Simulation summary

- orthorhombic Ca$_{4}$CrN$_{4}$ (calcium chromium nitride) in #62: DFT (r2SCAN) volume 16 Å³ per atom